Q: What does LDA give for Ca2Pt3AlGe4 (P-4m2)?
A: The D(E) averaged from about 0.4 eV below to about 0.4 eV above EF is 0.414 states/eV per atom.

Q: What does PET-OMat-S (machine-learned potential) give for Co3Ag3Cu (R3m)?
A: The V/N is 14.1 Å3/atom.

Q: What does HSE give for scheelite zirconium germanate?
A: The calculated largest energy gap near the Fermi level is 5.800 eV and the calculated gap between the highest occupied and lowest unoccupied levels is 5.800 eV.

Task: estimate the HSE result for a (0 1 0) slab of O3SrV (P2_1/m) (4.0 Å thick).
Answer: E_vac − E_VBM 4.56 eV

Task: estimate the HSE result for a neutral Co-on-Rh antisite defect (next to 2 Co and 10 Rh) in CoRh7 (Fm-3m) (32-site supercell, μ_Rh at the Rh-rich limit) (remark: not the ground state; doubtful: it includes the strain energy of another functional's geometry).
Answer: formation energy E_f 0.65 eV

Q: What does r²SCAN+rVV10 give for Hg substituting for Al in AlCo4Ti3 (P4/mmm) (1 in every 4 substituted)?
A: The D(E) averaged from about 0.4 eV below to about 0.4 eV above EF is 0.398 states/eV per atom, the near-EF spin polarization is 75.26 %, the total magnetic moment per cell is 10.87 μ_B and the largest single-site spin moment (m_max) is 1.175 μ_B.

Q: What does PET-OMat-S (machine-learned potential) give for FeIrTa6 (Pm-3)?
A: The VRH Poisson's ratio is 0.325, the longitudinal wave speed cL in a polycrystal is 4.470 km/s, the speed of sound (shear waves, polycrystal) is 2.276 km/s and the ΘD (elastic) is 295.8 K.

Q: What does GGA-PBEsol give for a (1 0 0) slab of GaMg2PtSr (I4mm) (6.6 Å thick)?
A: The γ_surf is 0.93 J m-2.

Task: estimate the HSE result for Se substituting for Sb (site 1 of 3) in Al2AsSb (Cm) (1 in every 8 substituted).
Answer: D(E) averaged from about 0.4 eV below to about 0.4 eV above EF 0.207 states/eV per atom

Task: estimate the HSE result for Mn substituting for Ti (site 1 of 2) in Ti3Pt2PdZn2Al (Amm2) (11.1% Mn).
Answer: near-EF spin polarization -5.98 %, total magnetic moment per cell 1.425 μ_B and largest single-site spin moment (m_max) 4.344 μ_B

Q: What does r²SCAN give for Au2Cu3Pt2 (P-1)?
A: The D(E) averaged from about 0.2 eV below to about 0.2 eV above EF is 0.360 states/eV per atom.

Task: estimate the SevenNet-0 (machine-learned potential) result for TaCo2Al5 (P2/m).
Answer: V/N 14.1 Å3/atom

Task: estimate the HSE result for Zn substituting for Co in CoScSn4 (Fmmm) (1 in every 4 substituted) (remark: doubtful).
Answer: ΔE_sub 0.57 eV

Q: What does HSE give for Ge substituting for As (site 2 of 5) in Al4As5Ga2Sb (Cm) (1 in every 15 substituted) (remark: doubtful: the k-mesh, or the interpolation on it, may be too coarse)?
A: The calculated largest energy gap near the Fermi level is 1.358 eV.

Q: What does SevenNet-l3i5 (machine-learned potential) give for a neutral Nb-on-Mo antisite defect in C4MoNb6Ta (P3m1) (48-atom supercell, elemental reference states)?
A: The formation energy E_f is -0.82 eV.

Q: What does LDA give for a neutral S monovacancy (4-fold site) in CdS3Sn2 (Imm2) (30-atom supercell, elemental reference states) (remark: doubtful: it includes the strain energy of another functional's geometry)?
A: The formation energy E_f is 2.33 eV.